Calculated properties

Crystal; Space group; System; Method; Remark; Surface energy [J/m²]
covellite copper(II) sulfide; -; (0001) face, 13.7 Å thick film; r2SCAN meta-GGA; doubtful: it includes the strain energy of another functional's geometry; 0.69
Ni3CuSn2; P-6m2; (11-20) surface, 4.3 Å film; r2SCAN meta-GGA; doubtful: it includes the strain energy of another functional's geometry; 0.96
W2Ta; Fmmm; (100) face, 6.4 Å thick film; EAM (force field); -; 2.75
Ga4P2AsSb; Cm; (010) surface, 6.0 Å film; DFT-LDA; doubtful: it includes the strain energy of another functional's geometry; 0.83